Sc6RuBi2 in P-62m / DFT (r2SCAN) / ratio of absorption cross-section to particle volume for a small sphere suspended in water at wavelengths of 400 to 700 nm: 13 μm²/μm³ / ratio of absorption cross-section to particle volume for a small sphere suspended in water at wavelengths of 700 to 1350 nm: 7.0 μm²/μm³
CoV3(PO4)4 in P1 / r2SCAN+U / stiffness coefficient c45: -0.8 GPa / stiffness coefficient c46: -4.2 GPa / stiffness coefficient c56: -3.6 GPa
C14H8Br2N2O2Re in P-1 / hybrid DFT (HSE06) / computed Eg: 1.40 eV
Ba2ZnGa3Sn4 in P-4m2 / DFT (r2SCAN) / minimum gallium–tin bond distance d_min: 2.71 angstrom / minimum zinc–tin bond distance d_min: 2.83 angstrom / minimum barium–zinc bond distance d_min: 3.59 angstrom
AlC3NS2Cl5 in P-1 / r2SCAN+rVV10 / electron DOS mass mde: 3.9 m_0 / conduction band effective density of states Nc at 300 K: 1.9e+20 per cm³ / E_CB2 − E_CB1: 1.20 eV / valence-band hole effective mass: 5.8 m_0 / valence-band density-of-states effective mass: 5.8 m_0 / valence band effective density of states Nv at 300 K: 3.5e+20 per cm³
K3Y3TiSe8 in R-3m / r2SCAN+rVV10 / energy above the hull (EAH): 49 meV/atom / cohesive energy Ec: 4.68 eV/atom / density: 4.04 g/cm3
YMg2Au2Ga2 in R-3m / DFT (r2SCAN) / Drude plasma frequency: 5.13 eV / root mean square (RMS) electron velocity on the Fermi surface: 6.17 ×10⁵ m/s / product of resistivity and mean free path: 12.2 ×10⁻¹⁶ Ω m² / plasma frequency along the direction where it is lowest: 4.90 eV / largest principal value of ωp: 5.24 eV / product of resistivity and electron mean free path along the most favourable axis: 12.1 ×10⁻¹⁶ Ω m²
Zr5FeBi2 in Pbam / DFT (r2SCAN) / occupation n_4d per Zr atom: 3.2 / zirconium 4d band centre (filled states only, Fermi level at zero): -1.92 eV / occupation n_3d per Fe atom: 6.9 / iron 3d band centre (filled states only, Fermi level at zero): -2.17 eV / occupation n_6s per Bi atom: 1.6 / bismuth 6s band centre (filled states only, Fermi level at zero): -11.94 eV